DFT results

Compound  Symmetry  Case  Method  Remark  Result
Na6PBi  P-6m2  -  SevenNet-0 (machine-learned potential)  -  volume per atom 28 A^3/atom
Na2SnPbI6  #83  -  GGA-PBE  -  calculated density 4.103 g/cm³; mean NN distance 3.258 Å; cell parameter a 8.578 Å; unit-cell parameter c 6.234 Å; avg. NN distance at the Na site (8 neighbors) 3.990 Å
Mo3ReS8  #187  -  GFN1-xTB (tight binding)  doubtful: it relaxed to a cell whose proportions differ from the given one's by over 8%  lowest zone-center optical phonon frequency (negative if imaginary) 11.40 cm⁻¹
ZrSn3S8  #164  in the unit cell of ZrSn3Se8  HSE  -  calculated minimum direct band gap 1.723 eV